First-principles data

We ran r2SCAN meta-GGA on the NbW2Si6 (110) surface [I4/mmm] (9.1 Å film) and found that its mean NN distance is 2.552 Å, its slab thickness between the outermost nuclei is 7.022 Å and its separation of the closest pair of atoms is 2.481 Å.
We ran r2SCAN meta-GGA on the (001) surface of Ti3V2N4 [C2/m] (6.2 Å film) and found that its mean NN distance is 1.948 Å, its slab thickness between the outermost nuclei is 4.425 Å and its separation of the closest pair of atoms is 1.863 Å.
We ran HSE06 hybrid DFT on the KRuTeO6 (11-20) surface [P312] (10.4 Å film) (remark: not the ground state) and found that its mean NN distance is 1.962 Å, its slab thickness between the outermost nuclei is 10.35 Å and its separation of the closest pair of atoms is 1.663 Å.
When the Sc2InN3 (010) surface [Pmmn] (9.1 Å film) is calculated with HSE06 hybrid DFT, the mean NN distance is 2.214 Å, the slab thickness between the outermost nuclei is 6.903 Å and the separation of the closest pair of atoms is 2.164 Å.
We ran HSE06 hybrid DFT on the (100) surface of LuInO3 [Pnma] (11.4 Å film) and found that its mean NN distance is 2.110 Å, its slab thickness between the outermost nuclei is 10.12 Å and its separation of the closest pair of atoms is 2.063 Å.
We ran r2SCAN meta-GGA on the La2NiAgZn (001) surface [P2_1/m] (13.8 Å film) and found that its mean NN distance is 2.663 Å, its slab thickness between the outermost nuclei is 11.87 Å and its separation of the closest pair of atoms is 2.400 Å.
When the Mo3RuCo2Si3 (11-20) surface [P3m1] (7.9 Å film) is calculated with r2SCAN meta-GGA, the mean NN distance is 2.318 Å, the slab thickness between the outermost nuclei is 6.064 Å and the separation of the closest pair of atoms is 2.246 Å.
We ran HSE06+D3 on an isolated sheet of ScOCl [Pmmn] (2 layers) and found that its mean NN distance is 2.219 Å, its geometric thickness (center to center of the outermost atoms) is 13.91 Å and its mean interlayer spacing ⟨d⟩ is 8.394 Å.
When the (010) surface of Ag2HgSnS3Te [Cm] (16.3 Å film) is calculated with HSE06 hybrid DFT, the mean NN distance is 2.488 Å, the slab thickness between the outermost nuclei is 16.48 Å and the separation of the closest pair of atoms is 2.340 Å.
When the Mg2Rh (110) surface [I4/mmm] (4.5 Å film) is calculated with r2SCAN meta-GGA, the mean NN distance is 2.598 Å, the slab thickness between the outermost nuclei is 2.441 Å and the separation of the closest pair of atoms is 2.598 Å.
We ran HSE06+D3 on an isolated sheet of ScOI [C2/m] (2 layers) and found that its mean NN distance is 2.406 Å, its geometric thickness (center to center of the outermost atoms) is 16.36 Å and its mean interlayer spacing ⟨d⟩ is 9.914 Å.
We ran r2SCAN meta-GGA on the TaO2 (110) surface [I4_1/a] (10.2 Å film) and found that its mean NN distance is 1.966 Å, its slab thickness between the outermost nuclei is 9.441 Å and its separation of the closest pair of atoms is 1.891 Å.
When a (100)-oriented film of YInGaN3 (about 11 Å thick (on the ordered crystal's own axes), with Sb for the outermost N) is calculated with DFT (PBEsol), the mean NN distance is 2.166 Å, the geometric thickness (center to center of the outermost atoms) is 11.90 Å and the dNN between a substituted site and the rest of the film is 2.671 Å.
When the (001) surface of ZrTa2C3 [I4/mmm] (13.5 Å film) is calculated with r2SCAN meta-GGA, the mean NN distance is 2.198 Å, the slab thickness between the outermost nuclei is 11.46 Å and the separation of the closest pair of atoms is 2.096 Å.
We ran HSE06 hybrid DFT on the Cu2ZrF8 (101) surface [I422] (9.4 Å film) and found that its mean NN distance is 1.882 Å, its slab thickness between the outermost nuclei is 8.448 Å and its separation of the closest pair of atoms is 1.825 Å.
When the Rb2CdF2Cl2 (100) surface [I4/mmm] (9.1 Å film) is calculated with HSE06 hybrid DFT, the mean NN distance is 2.506 Å, the slab thickness between the outermost nuclei is 7.366 Å and the separation of the closest pair of atoms is 2.232 Å.
When the (111) surface of Pd2Si [Fm-3m] (13.1 Å film) is calculated with r2SCAN meta-GGA, the mean NN distance is 2.432 Å, the slab thickness between the outermost nuclei is 11.12 Å and the separation of the closest pair of atoms is 2.406 Å.
We ran r2SCAN meta-GGA on the Hf4TiC2N3 (001) surface [Immm] (7.9 Å film) and found that its mean NN distance is 2.184 Å, its slab thickness between the outermost nuclei is 6.253 Å and its separation of the closest pair of atoms is 2.150 Å.
When the NaMoF6 (001) surface [Fm-3m] (12.5 Å film) is calculated with r2SCAN meta-GGA, the mean NN distance is 1.926 Å, the slab thickness between the outermost nuclei is 12.15 Å and the separation of the closest pair of atoms is 1.831 Å.
We ran r2SCAN meta-GGA on the VRuIrGa (110) surface [F-43m] (6.4 Å film) and found that its mean NN distance is 2.515 Å, its slab thickness between the outermost nuclei is 4.867 Å and its separation of the closest pair of atoms is 2.445 Å.
We ran DFT (PBEsol) on a (100) film of ZrRh2 (about 11 Å thick, with Pt for the outermost Rh) and found that its mean NN distance is 2.651 Å, its geometric thickness (center to center of the outermost atoms) is 9.832 Å and its dNN between a substituted site and the rest of the film is 2.668 Å.
When the (001) surface of V3Mo [Cmcm] (4.3 Å film) is calculated with r2SCAN meta-GGA, the mean NN distance is 2.427 Å, the slab thickness between the outermost nuclei is 2.140 Å and the separation of the closest pair of atoms is 2.393 Å.
When the (001) surface of Sc3Zr2Co2 [C2/m] (14.9 Å film) is calculated with r2SCAN meta-GGA, the mean NN distance is 2.516 Å, the slab thickness between the outermost nuclei is 13.83 Å and the separation of the closest pair of atoms is 2.419 Å.
We ran HSE06 hybrid DFT on the CaMgGe (001) surface [P4/nmm] (14.6 Å film) and found that its mean NN distance is 2.912 Å, its slab thickness between the outermost nuclei is 12.26 Å and its separation of the closest pair of atoms is 2.787 Å.
When the (11-20) surface of InAl3As2Sb2 [P3m1] (10.6 Å film) is calculated with HSE06 hybrid DFT, the mean NN distance is 2.549 Å, the slab thickness between the outermost nuclei is 9.788 Å and the separation of the closest pair of atoms is 2.388 Å.
We ran HSE06 hybrid DFT on the (110) surface of CaSnO3 [Cmcm] (6.0 Å film) and found that its mean NN distance is 2.039 Å, its slab thickness between the outermost nuclei is 5.039 Å and its separation of the closest pair of atoms is 1.939 Å.
When the FrNa2SbS4 (100) surface [I-42m] (3.7 Å film) is calculated with HSE06 hybrid DFT, the mean NN distance is 2.593 Å, the slab thickness between the outermost nuclei is 2.589 Å and the separation of the closest pair of atoms is 2.345 Å.
We ran HSE06 hybrid DFT on the Ga2AlAsSe3 (010) surface [Cm] (5.8 Å film) and found that its mean NN distance is 2.347 Å, its slab thickness between the outermost nuclei is 6.108 Å and its separation of the closest pair of atoms is 2.303 Å.
When the LaPd4Sn2 (001) surface [P4_2/mnm] (8.5 Å film) is calculated with r2SCAN meta-GGA, the mean NN distance is 2.730 Å, the slab thickness between the outermost nuclei is 7.184 Å and the separation of the closest pair of atoms is 2.644 Å.
We ran HSE06 hybrid DFT on the K3Na3Bi2 (11-20) surface [P3m1] (5.6 Å film) and found that its mean NN distance is 3.277 Å, its slab thickness between the outermost nuclei is 3.881 Å and its separation of the closest pair of atoms is 3.009 Å.
When the MgCd2Hg2Te5 (010) surface [Imm2] (9.2 Å film) is calculated with HSE06 hybrid DFT, the mean NN distance is 2.776 Å, the slab thickness between the outermost nuclei is 7.474 Å and the separation of the closest pair of atoms is 2.739 Å.
We ran r²SCAN+D3(BJ) on a sheet of UO2F2 [R-3m] (2 layers) and found that its mean NN distance is 2.021 Å, its geometric thickness (center to center of the outermost atoms) is 8.657 Å and its mean interlayer spacing ⟨d⟩ is 5.161 Å.